## HI(ads) → H(ads) + I(ads) on Mo(321) with 6.3 I atoms per nm² preadsorbed, supercell area of 1.11 nm²
r2SCAN+rVV10//rev-vdW-DF2 results
remark: the same calculation in rev-vdW-DF2 missed its lab check on clean surfaces' barriers; the clean surface's value is doubtful
TS energy shift, covered minus clean surface, gas-referenced: 0.46 eV

## the reaction Ir(MeCp)(chd)* → Ir(cyclo[C(CH2)CHCHCHCH])(chd)* + H* on Ir(211) precovered with 7.7 O per nm², 1.82 nm² cell, chd: 1,3-cyclohexadiene
optB88-vdW//rev-vdW-DF2 results
remark: the same calculation in rev-vdW-DF2 missed its lab check on clean surfaces' barriers; it binds differently on the clean surface
TS energy shift, covered minus clean surface, gas-referenced: 2.20 eV

## CH₃CH₂OH(ads) → CH₃CH₂O(ads) + H(ads) on Ru(0001) with 1.3 nm⁻² of preadsorbed 2,3-dimethylbutadiene, 1.59 nm² cell, dmbd: 2,3-dimethylbutadiene
rev-vdW-DF2 results
remark: this method missed its lab check on clean surfaces' barriers; the clean surface's cell may differ in width
TS energy shift, covered minus clean surface, gas-referenced: 0.06 eV

## the reaction N2H4* → 2 NH2* on Rh(211) precovered with 1.7 (Cp) per nm², 1.78 nm² cell
r2SCAN+rVV10//rev-vdW-DF2 results
remark: the same calculation in rev-vdW-DF2 missed its lab check on clean surfaces' barriers; the search may have missed a lower arrangement of the layer; the slab's lower magnetic state isn't used; the clean surface's cell may differ in width
TS energy shift, covered minus clean surface, gas-referenced: 0.29 eV

## SiHCl₃* decomposition to SiCl₃* + H* over Co/Si-terminated CoSi(100) with 13.7 atoms/nm² of predeposited silicon, supercell area of 1.17 nm²
rev-vdW-DF2 results
remark: this method missed its lab check on clean surfaces' barriers; it binds differently on the clean surface; the clean surface's value is doubtful
TS energy shift, covered minus clean surface, gas-referenced: 1.41 eV

## the reaction Si3H8* → SiH3SiHSiH3* + H* on Si-terminated NiSi2(111) precovered with 1.7 PF3 per nm², 1.15 nm² cell
rev-vdW-DF2 results
remark: this method missed its lab check on clean surfaces' barriers; it binds differently on the clean surface
TS energy shift, covered minus clean surface, gas-referenced: 0.03 eV

## surface reaction ScCl₃(ads) → ScCl₂(ads) + Cl(ads) on Al/Sc-terminated Al₃Sc(111) initially covered with CH₃ at 8.6 per nm², supercell area of 1.16 nm²
r2SCAN+rVV10//rev-vdW-DF2 results
remark: the same calculation in rev-vdW-DF2 missed its lab check on clean surfaces' barriers; only an estimate, as no saddle converged; it binds differently on the clean surface
TS energy shift, covered minus clean surface, gas-referenced: 2.58 eV

## reaction H2* → 2 H* on Ni/Si-terminated NiSi(111) precovered with 1.9 (EtCp) per nm², supercell area of 1.54 nm²
optB88-vdW//rev-vdW-DF2 results
remark: the same calculation in rev-vdW-DF2 missed its lab check on clean surfaces' barriers; the clean surface's cell may differ in width; it binds differently on the clean surface
TS energy shift, covered minus clean surface, gas-referenced: 0.06 eV

## the reaction Ru(acac)2(CO)2* → Ru(acac)2(CO)* + CO* on Al-terminated RuAl(100) precovered with 14.9 Al per nm², 1.61 nm² cell, acac: acetylacetonate
r2SCAN+rVV10//rev-vdW-DF2 results
remark: the same calculation in rev-vdW-DF2 missed its lab check on clean surfaces' barriers; the layer is metastable; the clean surface was searched harder than the layer; it binds differently on the clean surface
TS energy shift, covered minus clean surface, gas-referenced: 1.40 eV

## dissociation of adsorbed IrCl(CO)₃ into adsorbed Ir(CO)₃ and adsorbed Cl on the Si-terminated (011) surface of IrSi (b < a < c setting) precovered with 7.6 I per nm², supercell area of 1.57 nm²
optB88-vdW//rev-vdW-DF2 results
remark: the same calculation in rev-vdW-DF2 missed its lab check on clean surfaces' barriers; the saddle has no imaginary mode on a rigid slab; the layer rearranges into a higher form than its reference, and a lower one may exist; it binds differently on the clean surface
TS energy shift, covered minus clean surface, gas-referenced: 4.31 eV